DFT results

monoclinic HfO2 (space group P21/c), N substitutional on O neighboring a Si substitutional on Hf, lowest-energy structure taken separately for each charge
functional: DFT (r2SCAN)
remark: its two charges lie on unlike sites or axes; not checked against measurements
transition level above valence band (+2/-1): 1.37 eV
pressure coefficient of the transition level's height above the valence band (+2/-1): 5 meV/GPa
pressure coefficient of the transition level's depth below the conduction band (+2/-1): 0 meV/GPa